Calculated properties

MnSe [P63/mmc], biaxially strained by +1% in the (10-10) plane by DFT (PBE) => largest atomic spin magnetic moment 3.914 μ_B
Bi2MnTe4, two-dimensional crystal by LDA+U => largest atomic spin magnetic moment 4.452 μ_B
CrN4TiZr2 [P2/m] by HSEsol => largest atomic spin magnetic moment 2.332 μ_B
MnRh2O4 [Fd-3m] by DFT-LDA => largest atomic spin magnetic moment 4.270 μ_B